Calculated properties

## Al2S2Se in C2/m, #12
rVV10 results
E_f: -1.05 eV per atom

## Ca2Mg3ZnIn in P-1, #2
OFR2 results
remark: doubtful: it includes the strain energy of another functional's geometry
E_f: -0.22 eV per atom

## Y3GaCu4O8 in C2/m, #12
r²SCAN results
E_f: -2.29 eV per atom

## Ca2IrRhSi2 in P21/m, #11
LDA results
remark: doubtful: it includes the strain energy of another functional's geometry
E_f: -0.90 eV per atom

## BaUO4 in Pbcm
HSE results
E_f: -3.39 eV per atom
experiment: formation enthalpy -1993.8 kJ/mol, or -3.4441 eV/atom (298.15 K, solution calorimetry)

## Hf2TiMoN2 in Amm2
r²SCAN results
E_f: -1.15 eV per atom

## TaRh3 in R-3m
r2SCAN-L results
remark: doubtful: it includes the strain energy of another functional's geometry
E_f: -0.56 eV per atom

## In2AlPSb2 in I-4m2, #119
r²SCAN results
E_f: -0.26 eV per atom

## TaSe2H in R3m, #160, free-standing 2D crystal, 1 layer thick
PET-OMat-S (machine-learned potential) results
remark: doubtful: it includes the strain energy of another functional's geometry
E_f: -0.75 eV per atom

## LaPt2Ge in Pnma
PET-OMAD-S (machine-learned potential) results
E_f: -1.00 eV per atom

## HfTa5Ir10 in P2/m, #10
GGA-PBEsol results
E_f: -0.61 eV per atom

## Y3Ag2Si4 in C2/m, #12
GGA-PBEsol results
E_f: -0.69 eV per atom

## Li2RuBr6 in P-31m
MACE-MPA-0 (machine-learned potential) results
remark: doubtful: it includes the strain energy of another functional's geometry
E_f: -0.98 eV per atom

## Ni7Ge2Si in I4/mmm, #139
HSE results
remark: doubtful: it includes the strain energy of another functional's geometry
E_f: -0.27 eV per atom

## WMoS2Te2 in Pm, #6, free-standing 2D crystal, 1 layer thick
r2SCAN+rVV10 results
remark: doubtful: it includes the strain energy of another functional's geometry
E_f: -0.45 eV per atom

## Sr4CdInSnSi in Cm, #8
r²SCAN results
E_f: -0.54 eV per atom